Calculated properties

With RPBE on r2SCAN geometries, we obtain for the recoil ejection of SiF3 from the surface of Si(111), with one H on each top Si atom, then modified (added HF: 5.2 per nm²) (kick along the outward normal to the group SiF3 as a whole, which has 1 Si-Si bond to the surface and whose Si lies 1.13 Å below the highest atom, 1.15 nm² cell at 0 K) (remark: the same calculation in r2SCAN missed its lab check on differences between elements' cohesive energies) a frozen-atom removal energy (to take neutral SiF3 far away with every atom frozen) of 3.00 eV.
Calculations on the recoil ejection of SiCl from the surface of (100)-oriented Si0.5Ge0.5 (2×1 surface reconstruction, termination of 1 Cl/dimer atom) (center-of-mass impulse on SiCl along the outward normal, with its Si atom 2.03 Å below the highest atom and 3 Si-Ge bonds to the substrate, cell area 1.22 nm², T = 0 K) with r2SCAN+rVV10 on r2SCAN geometries (remark: not checked against measurements) yield a frozen-atom removal energy (to take neutral SiCl far away with every atom frozen) of 5.88 eV.
With r2SCAN+rVV10 on r2SCAN geometries, we obtain for the recoil ejection of TiO from the surface of initially bare TiN(100), then modified (N replaced by 2 O: 2.8 per nm²) (kick along the outward normal to the group TiO as a whole, which has 3 Ti-N and 2 Ti-O bonds to the surface and whose Ti lies 1.64 Å below the highest atom, 0.71 nm² cell at 0 K) (remark: not checked against measurements) a frozen-atom removal energy (to take neutral TiO far away with every atom frozen) of 7.25 eV.
Calculations on the recoil ejection of SiF from the surface of β-Si3N4(0001) with 6.0 F and 6.0 NH per nm² (kick 25° from the outward normal at a random open azimuth to the group SiF as a whole, which has 3 Si-N bonds to the surface and whose Si lies 1.28 Å below the highest atom, 1.50 nm² cell at 0 K) with HSE06 on r2SCAN geometries (remark: not checked against measurements) yield a frozen-atom removal energy (to take neutral SiF far away with every atom frozen) of 13.37 eV.
With HSE06 on r2SCAN geometries, we obtain for the recoil ejection of O from the surface of alpha-cristobalite SiO2 (101) (fluorine coverage: 4.9 atoms/nm²) (kick 50° from the outward normal at a random open azimuth to the O atom, which has 2 O-Si bonds to the surface and lies 1.42 Å below the highest atom, 1.63 nm² cell at 0 K) (remark: not checked against measurements) a frozen-atom removal energy (to take neutral O far away with every atom frozen) of 9.27 eV.
With RPBE on r2SCAN geometries, we obtain for the recoil ejection of O from the surface of bare α-Al2O3(0001) (kick 25° from the outward normal at a random open azimuth to the O atom, which has 3 O-Al bonds to the surface and lies 0.14 Å below the highest atom, 1.37 nm² cell at 0 K) (remark: not checked against measurements) a frozen-atom removal energy (to take neutral O far away with every atom frozen) of 8.45 eV.
Calculations on the recoil ejection of O from the surface of uncovered (-111) face of HfO2 in the monoclinic phase (outermost O atom with 2 O-Hf bonds to the surface, recoil along the outward surface normal, 1.31 nm² cell, 0 K) with PBEsol on r2SCAN geometries (remark: not checked against measurements) yield a frozen-atom removal energy (to take neutral O far away with every atom frozen) of 10.19 eV.